Calculated properties

CaZn2Ga2N4 in Cm / PBEsol / softest optical mode frequency at q = 0 (negative if unstable): 97.17 cm^-1